With binary-encounter-Bethe (BEB) theory on Hartree-Fock orbitals with an ωB97M-V threshold, we obtain for gaseous ZrCl3(NEtMe) (name: trichloro(ethylmethylamido)zirconium) (remark: not checked against measurements; Hartree-Fock's electronic state may differ from DFT's) an electron-impact TICS at 70 eV of 22.3 Å², an electron-impact TICS at 100 eV of 21.7 Å², an electron-impact TICS at 200 eV of 17.2 Å², an electron-impact TICS at 500 eV of 10.1 Å² and an electron-impact TICS at 1000 eV of 6.09 Å².

With binary-encounter-Bethe (BEB) theory on Hartree-Fock orbitals with an ωB97M-V threshold, we obtain for gaseous Si(SiCl3)Cl (name: chloro(trichlorosilyl)silicon) (remark: not checked against measurements) an electron-impact TICS at 70 eV of 17.8 Å², an electron-impact TICS at 100 eV of 17.0 Å², an electron-impact TICS at 200 eV of 12.9 Å², an electron-impact TICS at 500 eV of 7.32 Å² and an electron-impact TICS at 1000 eV of 4.37 Å².

With binary-encounter-Bethe (BEB) theory on Hartree-Fock orbitals with an ωB97M-V threshold, we obtain for gaseous CMe2 (name: dimethylcarbon) (remark: not checked against measurements; a ground state's spin is unsure) an electron-impact TICS at 70 eV of 8.11 Å², an electron-impact TICS at 100 eV of 7.86 Å², an electron-impact TICS at 200 eV of 6.17 Å², an electron-impact TICS at 500 eV of 3.59 Å² and an electron-impact TICS at 1000 eV of 2.17 Å².

With binary-encounter-Bethe (BEB) theory on Hartree-Fock orbitals with an ωB97M-V threshold, we obtain for gaseous SiH3(tBu) (name: (tert-butyl)silane) (remark: not checked against measurements) an electron-impact TICS at 70 eV of 14.8 Å², an electron-impact TICS at 100 eV of 14.3 Å², an electron-impact TICS at 200 eV of 11.1 Å², an electron-impact TICS at 500 eV of 6.40 Å² and an electron-impact TICS at 1000 eV of 3.85 Å².

With binary-encounter-Bethe (BEB) theory on Hartree-Fock orbitals with an ωB97M-V threshold, we obtain for gaseous Rh(SiH3)(CO) (name: carbonyl(silyl)rhodium) (remark: not checked against measurements; Hartree-Fock's electronic state may differ from DFT's) an electron-impact TICS at 70 eV of 12.9 Å², an electron-impact TICS at 100 eV of 12.6 Å², an electron-impact TICS at 200 eV of 10.2 Å², an electron-impact TICS at 500 eV of 6.10 Å² and an electron-impact TICS at 1000 eV of 3.73 Å².

Calculations on gaseous V(SH)4 (name: tetrakis(sulfanyl)vanadium) with binary-encounter-Bethe (BEB) theory on Hartree-Fock orbitals with an ωB97M-V threshold (remark: not checked against measurements; its ionization threshold is unsure; Hartree-Fock's electronic state may differ from DFT's) yield an electron-impact TICS at 70 eV of 18.4 Å², an electron-impact TICS at 100 eV of 17.5 Å², an electron-impact TICS at 200 eV of 13.4 Å², an electron-impact TICS at 500 eV of 7.64 Å² and an electron-impact TICS at 1000 eV of 4.58 Å².

Calculations on gaseous ZnEt2(OH2) (name: aquadiethylzinc) with binary-encounter-Bethe (BEB) theory on Hartree-Fock orbitals with an ωB97M-V threshold (remark: not checked against measurements) yield an electron-impact TICS at 70 eV of 16.7 Å², an electron-impact TICS at 100 eV of 16.4 Å², an electron-impact TICS at 200 eV of 13.4 Å², an electron-impact TICS at 500 eV of 8.22 Å² and an electron-impact TICS at 1000 eV of 5.12 Å².

Calculations on gaseous NS (name: nitrogen monosulfide) with binary-encounter-Bethe (BEB) theory on Hartree-Fock orbitals with an ωB97M-V threshold (remark: not checked against measurements) yield an electron-impact TICS at 70 eV of 4.65 Å², an electron-impact TICS at 100 eV of 4.52 Å², an electron-impact TICS at 200 eV of 3.58 Å², an electron-impact TICS at 500 eV of 2.09 Å² and an electron-impact TICS at 1000 eV of 1.27 Å².

With binary-encounter-Bethe (BEB) theory on Hartree-Fock orbitals with an ωB97M-V threshold, we obtain for gaseous SnMe(OH)2 (name: dihydroxo(methyl)tin) (remark: not checked against measurements) an electron-impact TICS at 70 eV of 9.94 Å², an electron-impact TICS at 100 eV of 9.80 Å², an electron-impact TICS at 200 eV of 7.93 Å², an electron-impact TICS at 500 eV of 4.73 Å² and an electron-impact TICS at 1000 eV of 2.88 Å².

With binary-encounter-Bethe (BEB) theory on Hartree-Fock orbitals with an ωB97M-V threshold, we obtain for gaseous GeH3Ph (name: phenylgermane) (remark: not checked against measurements) an electron-impact TICS at 70 eV of 16.8 Å², an electron-impact TICS at 100 eV of 16.1 Å², an electron-impact TICS at 200 eV of 12.5 Å², an electron-impact TICS at 500 eV of 7.24 Å² and an electron-impact TICS at 1000 eV of 4.36 Å².

With binary-encounter-Bethe (BEB) theory on Hartree-Fock orbitals with an ωB97M-V threshold, we obtain for gaseous VCl3(NCO) (name: trichloro(isocyanato)vanadium) (remark: not checked against measurements; Hartree-Fock's electronic state may differ from DFT's) an electron-impact TICS at 70 eV of 14.9 Å², an electron-impact TICS at 100 eV of 14.9 Å², an electron-impact TICS at 200 eV of 12.2 Å², an electron-impact TICS at 500 eV of 7.34 Å² and an electron-impact TICS at 1000 eV of 4.50 Å².

With binary-encounter-Bethe (BEB) theory on Hartree-Fock orbitals with an ωB97M-V threshold, we obtain for gaseous P(NCO)3 (name: tris(isocyanato)phosphine) (remark: not checked against measurements) an electron-impact TICS at 70 eV of 13.6 Å², an electron-impact TICS at 100 eV of 14.0 Å², an electron-impact TICS at 200 eV of 12.0 Å², an electron-impact TICS at 500 eV of 7.45 Å² and an electron-impact TICS at 1000 eV of 4.63 Å².

With binary-encounter-Bethe (BEB) theory on Hartree-Fock orbitals with an ωB97M-V threshold, we obtain for gaseous Te(OH) (name: hydroxotellurium) (remark: not checked against measurements) an electron-impact TICS at 70 eV of 6.70 Å², an electron-impact TICS at 100 eV of 6.31 Å², an electron-impact TICS at 200 eV of 4.83 Å², an electron-impact TICS at 500 eV of 2.77 Å² and an electron-impact TICS at 1000 eV of 1.66 Å².

With binary-encounter-Bethe (BEB) theory on Hartree-Fock orbitals with an ωB97M-V threshold, we obtain for gaseous SiCpCl3 (name: trichloro(cyclopentadienyl)silane) (remark: not checked against measurements) an electron-impact TICS at 70 eV of 21.7 Å², an electron-impact TICS at 100 eV of 21.0 Å², an electron-impact TICS at 200 eV of 16.5 Å², an electron-impact TICS at 500 eV of 9.55 Å² and an electron-impact TICS at 1000 eV of 5.76 Å².

With binary-encounter-Bethe (BEB) theory on Hartree-Fock orbitals with an ωB97M-V threshold, we obtain for gaseous ScH2(NH2) (name: amidodihydridoscandium) (remark: not checked against measurements; Hartree-Fock's electronic state may differ from DFT's) an electron-impact TICS at 70 eV of 7.49 Å², an electron-impact TICS at 100 eV of 7.15 Å², an electron-impact TICS at 200 eV of 5.57 Å², an electron-impact TICS at 500 eV of 3.25 Å² and an electron-impact TICS at 1000 eV of 1.97 Å².

With binary-encounter-Bethe (BEB) theory on Hartree-Fock orbitals with an ωB97M-V threshold, we obtain for gaseous ZnH(iPr) (name: hydrido(isopropyl)zinc) (remark: not checked against measurements) an electron-impact TICS at 70 eV of 11.5 Å², an electron-impact TICS at 100 eV of 11.2 Å², an electron-impact TICS at 200 eV of 9.15 Å², an electron-impact TICS at 500 eV of 5.63 Å² and an electron-impact TICS at 1000 eV of 3.53 Å².

With binary-encounter-Bethe (BEB) theory on Hartree-Fock orbitals with an ωB97M-V threshold, we obtain for gaseous AlHBr (name: bromohydridoaluminium) (remark: not checked against measurements) an electron-impact TICS at 70 eV of 7.86 Å², an electron-impact TICS at 100 eV of 7.16 Å², an electron-impact TICS at 200 eV of 5.17 Å², an electron-impact TICS at 500 eV of 2.82 Å² and an electron-impact TICS at 1000 eV of 1.66 Å².

Calculations on gaseous AsH2(NMe2) (name: (dimethylamino)arsine) with binary-encounter-Bethe (BEB) theory on Hartree-Fock orbitals with an ωB97M-V threshold (remark: not checked against measurements) yield an electron-impact TICS at 70 eV of 12.4 Å², an electron-impact TICS at 100 eV of 11.9 Å², an electron-impact TICS at 200 eV of 9.26 Å², an electron-impact TICS at 500 eV of 5.33 Å² and an electron-impact TICS at 1000 eV of 3.21 Å².

Calculations on gaseous Si(vinyl)F (name: fluoro(vinyl)silicon) with binary-encounter-Bethe (BEB) theory on Hartree-Fock orbitals with an ωB97M-V threshold (remark: not checked against measurements) yield an electron-impact TICS at 70 eV of 8.68 Å², an electron-impact TICS at 100 eV of 8.45 Å², an electron-impact TICS at 200 eV of 6.75 Å², an electron-impact TICS at 500 eV of 4.00 Å² and an electron-impact TICS at 1000 eV of 2.44 Å².

With binary-encounter-Bethe (BEB) theory on Hartree-Fock orbitals with an ωB97M-V threshold, we obtain for gaseous GaMe2(OtBu) (name: (tert-butoxo)dimethylgallium) (remark: not checked against measurements) an electron-impact TICS at 70 eV of 20.5 Å², an electron-impact TICS at 100 eV of 20.3 Å², an electron-impact TICS at 200 eV of 16.4 Å², an electron-impact TICS at 500 eV of 9.89 Å² and an electron-impact TICS at 1000 eV of 6.10 Å².

Calculations on gaseous MoH3 (name: molybdenum trihydride) with binary-encounter-Bethe (BEB) theory on Hartree-Fock orbitals with an ωB97M-V threshold (remark: not checked against measurements; Hartree-Fock's electronic state may differ from DFT's) yield an electron-impact TICS at 70 eV of 6.80 Å², an electron-impact TICS at 100 eV of 6.46 Å², an electron-impact TICS at 200 eV of 5.01 Å², an electron-impact TICS at 500 eV of 2.91 Å² and an electron-impact TICS at 1000 eV of 1.75 Å².

With binary-encounter-Bethe (BEB) theory on Hartree-Fock orbitals with an ωB97M-V threshold, we obtain for gaseous MoBr(CO) (name: bromo(carbonyl)molybdenum) (remark: not checked against measurements; Hartree-Fock's electronic state may differ from DFT's) an electron-impact TICS at 70 eV of 11.9 Å², an electron-impact TICS at 100 eV of 11.5 Å², an electron-impact TICS at 200 eV of 9.02 Å², an electron-impact TICS at 500 eV of 5.30 Å² and an electron-impact TICS at 1000 eV of 3.21 Å².

Calculations on gaseous TiI2 (name: titanium diiodide) with binary-encounter-Bethe (BEB) theory on Hartree-Fock orbitals with an ωB97M-V threshold (remark: not checked against measurements; Hartree-Fock's electronic state may differ from DFT's) yield an electron-impact TICS at 70 eV of 15.3 Å², an electron-impact TICS at 100 eV of 13.9 Å², an electron-impact TICS at 200 eV of 10.1 Å², an electron-impact TICS at 500 eV of 5.59 Å² and an electron-impact TICS at 1000 eV of 3.31 Å².

With binary-encounter-Bethe (BEB) theory on Hartree-Fock orbitals with an ωB97M-V threshold, we obtain for gaseous MoF3(NH2) (name: amidotrifluoromolybdenum) (remark: not checked against measurements; Hartree-Fock's electronic state may differ from DFT's) an electron-impact TICS at 70 eV of 8.41 Å², an electron-impact TICS at 100 eV of 8.92 Å², an electron-impact TICS at 200 eV of 8.04 Å², an electron-impact TICS at 500 eV of 5.23 Å² and an electron-impact TICS at 1000 eV of 3.31 Å².

With binary-encounter-Bethe (BEB) theory on Hartree-Fock orbitals with an ωB97M-V threshold, we obtain for gaseous IrHCl2 (name: dichlorohydridoiridium) (remark: not checked against measurements; Hartree-Fock's electronic state may differ from DFT's) an electron-impact TICS at 70 eV of 11.3 Å², an electron-impact TICS at 100 eV of 11.0 Å², an electron-impact TICS at 200 eV of 8.78 Å², an electron-impact TICS at 500 eV of 5.18 Å² and an electron-impact TICS at 1000 eV of 3.15 Å².

With binary-encounter-Bethe (BEB) theory on Hartree-Fock orbitals with an ωB97M-V threshold, we obtain for gaseous NbOCl2 (name: dichlorooxoniobium) (remark: not checked against measurements; Hartree-Fock's electronic state may differ from DFT's) an electron-impact TICS at 70 eV of 10.9 Å², an electron-impact TICS at 100 eV of 10.8 Å², an electron-impact TICS at 200 eV of 8.70 Å², an electron-impact TICS at 500 eV of 5.18 Å² and an electron-impact TICS at 1000 eV of 3.15 Å².

Calculations on gaseous Mo(tBu)Cl5 (name: (tert-butyl)pentachloromolybdenum) with binary-encounter-Bethe (BEB) theory on Hartree-Fock orbitals with an ωB97M-V threshold (remark: not checked against measurements; Hartree-Fock's electronic state may differ from DFT's) yield an electron-impact TICS at 70 eV of 29.3 Å², an electron-impact TICS at 100 eV of 28.5 Å², an electron-impact TICS at 200 eV of 22.4 Å², an electron-impact TICS at 500 eV of 13.1 Å² and an electron-impact TICS at 1000 eV of 7.89 Å².

With binary-encounter-Bethe (BEB) theory on Hartree-Fock orbitals with an ωB97M-V threshold, we obtain for gaseous WBr5 (name: tungsten pentabromide) (remark: not checked against measurements; its ionization threshold is unsure; Hartree-Fock's electronic state may differ from DFT's) an electron-impact TICS at 70 eV of 23.1 Å², an electron-impact TICS at 100 eV of 21.8 Å², an electron-impact TICS at 200 eV of 16.5 Å², an electron-impact TICS at 500 eV of 9.35 Å² and an electron-impact TICS at 1000 eV of 5.58 Å².

With binary-encounter-Bethe (BEB) theory on Hartree-Fock orbitals with an ωB97M-V threshold, we obtain for gaseous SeH(OMe) (name: hydrido(methoxo)selenium) (remark: not checked against measurements) an electron-impact TICS at 70 eV of 8.52 Å², an electron-impact TICS at 100 eV of 8.28 Å², an electron-impact TICS at 200 eV of 6.55 Å², an electron-impact TICS at 500 eV of 3.84 Å² and an electron-impact TICS at 1000 eV of 2.32 Å².

With binary-encounter-Bethe (BEB) theory on Hartree-Fock orbitals with an ωB97M-V threshold, we obtain for gaseous CrO(OH) (name: hydroxooxochromium) (remark: not checked against measurements; its ionization threshold is unsure; Hartree-Fock's electronic state may differ from DFT's) an electron-impact TICS at 70 eV of 5.96 Å², an electron-impact TICS at 100 eV of 6.21 Å², an electron-impact TICS at 200 eV of 5.54 Å², an electron-impact TICS at 500 eV of 3.60 Å² and an electron-impact TICS at 1000 eV of 2.28 Å².

With binary-encounter-Bethe (BEB) theory on Hartree-Fock orbitals with an ωB97M-V threshold, we obtain for gaseous ZnMe(SiH3) (name: methyl(silyl)zinc) (remark: not checked against measurements) an electron-impact TICS at 70 eV of 10.5 Å², an electron-impact TICS at 100 eV of 10.0 Å², an electron-impact TICS at 200 eV of 7.90 Å², an electron-impact TICS at 500 eV of 4.79 Å² and an electron-impact TICS at 1000 eV of 2.98 Å².

With binary-encounter-Bethe (BEB) theory on Hartree-Fock orbitals with an ωB97M-V threshold, we obtain for gaseous pyridine (remark: not checked against measurements) an electron-impact TICS at 70 eV of 11.7 Å², an electron-impact TICS at 100 eV of 11.5 Å², an electron-impact TICS at 200 eV of 9.25 Å², an electron-impact TICS at 500 eV of 5.48 Å² and an electron-impact TICS at 1000 eV of 3.34 Å².